Ga3AlBi3As in Pm
functional: r2SCAN
mean distance from the Bi site to its 4 nearest neighbours: 2.724 Å